First-principles data

Formula & Method & Remark & Result \\
\hline
α-MoB(001)/cubic SrS(100) interface, coincidence cell 2 & r2SCAN+rVV10 & this method failed a lab check: work of separation & work of interfacial separation 0.786 J/m² \\
fcc Al(110)/orthorhombic YFeO3(001) interface & r2SCAN+rVV10 & this method failed a lab check: work of separation & work of interfacial separation 2.01 J/m² \\
trigonal SnS2(0001)/tetragonal CuAlS2(101) interface & r2SCAN+rVV10 & - & work of interfacial separation 0.271 J/m²; minimum interfacial distance 2.21 Å; interfacial dipole shift -0.0904 eV \\
cubic LiCl(100)/orthorhombic BaSiO3(001) interface & r2SCAN+rVV10 & - & work of interfacial separation 0.618 J/m²; minimum interfacial distance 1.83 Å; interfacial dipole shift 0.992 eV \\